Computed values

SnGeTe$_{2}$ (Pmc2$_{1}$)
functional: strained cells' levels (r²SCAN, without spin-orbit coupling)
valence-band deformation potential: 1.9 eV

Bi$_{2}$NaSb$_{3}$O$_{11}$ (Pn$\bar{3}$)
functional: r2SCAN
calculated E$_{gap}$: 3.33 eV